Ga at the As site near the cation-terminated In₀.₅Ga₀.₅As(001) interface with Al₂O₃ on top (2.6 Å into the In0.5Ga0.5As from interface 1, the upper cation-terminated (001) face of In0.5Ga0.5As against Al2O3, at a site bonded to 2 Ga + 2 In) was studied in TASK (remark: one site in one model; one charge is only metastable; includes a wider rearrangement of the stack; not converged with the cell's size; its depth differs with its charge; the same calculation in HSE06 missed its lab check), where its transition level above valence band of In0.5Ga0.5As (+1/0) equals -0.24 eV.